## ScTi₅N₄ [P-1, No. 2]
DFT-PBEsol results
ΔEf: -1.68 eV per atom

## Sc₂CI [P6₃/mmc, No. 194]
DFT-r2SCAN results
ΔEf: -0.90 eV per atom

## YAgSn2 [P4/mmm]
DFT-r2SCAN results
ΔEf: -0.43 eV per atom

## Sr₄Te₃ [R-3m, No. 166]
DFT-r2SCAN results
ΔEf: -1.69 eV per atom

## V₃CS [Cmcm, No. 63]
DFT-r2SCAN results
ΔEf: -0.70 eV per atom

## La₂ZnP₄ [P2₁, No. 4]
DFT-HSE06 results
ΔEf: -1.09 eV per atom

## AlV₂O₄ [Pmma, No. 51]
DFT-r2SCAN results
ΔEf: -2.80 eV per atom

## La₃Nb₈O₂₄ [C2/m, No. 12]
DFT-r2SCAN results
ΔEf: -3.15 eV per atom

## Y₉Pd₆H [R3, No. 146]
DFT-r2SCAN results
ΔEf: -0.75 eV per atom

## Li₃Mn₂TaO₆ [Fddd, No. 70]
r2SCAN+U results
ΔEf: -2.50 eV per atom

## Ra₂CdO₃ [C2/c, No. 15]
r2SCAN+rVV10 results
ΔEf: -2.20 eV per atom

## CuAg₅ [P-62m, No. 189]
DFT-r2SCAN results
ΔEf: 0.07 eV per atom